Computed values

According to r²SCAN, interstitial H ($\mathrm{H_{i}}$) diffusion in ZrN (zirconium nitride) [Fm-3m] (at the highest-energy saddle point for 3D diffusion, H coordinated by 2 Zr and 2 N) has a d$_{min}$(H-Zr) of 1.70 Å, a d$_{min}$(H-N) of 1.87 Å, a H offset from the nearest ideal Zr position of 1.62 Å and a hydrogen hopping distance of 2.29 Å.

At the r²SCAN level, an interstitial H atom ($\mathrm{H_{i}}$) in Zr (zirconium) [P6$_{3}$/mmc] (alternative low-energy site, H coordinated by 6 Zr, 2.27 Å from the nearest ideal Zr position) shows a d$_{min}$(H-Zr) of 2.30 Å.